Formula & Functional & Remark & Mass density [g cm⁻³] & E-modulus [GPa] & Average number of nearest neighbors per cation & Average bond length [Å] & per-atom formation energy [eV per atom] \\
\hline
amorphous Sn45Mg26In18Ga11 oxide & r2SCAN+rVV10 & a learned potential made the glass & 5.805 & 122 & 5.44 & 2.059 & -2.03 \\